Simulation summary

In₂Ga₃AlAs₆ in P4̄m2
functional: DFT (PBEsol)
lowest optical-branch frequency at the BZ center (negative for an imaginary mode): 42.65 cm^-1
average lattice thermal conductivity at 300 K: 14.49 W/(m K)
in-plane (⊥ c) lattice thermal conductivity at 300 K: 16.61 W/(m K)
lattice thermal conductivity κ_L along c at 300 K: 10.25 W/(m K)
κ_l,avg (300 K, no isotope scattering): 14.57 W/(m K)

KIrS₂ in R3m
functional: PET-OMAD-S (machine-learned potential)
lowest optical-branch frequency at the BZ center (negative for an imaginary mode): 105.3 cm^-1
average lattice thermal conductivity at 300 K: 16.04 W/(m K)
in-plane (⊥ c) lattice thermal conductivity at 300 K: 22.76 W/(m K)
lattice thermal conductivity κ_L along c at 300 K: 2.589 W/(m K)
κ_l,avg (300 K, no isotope scattering): 16.45 W/(m K)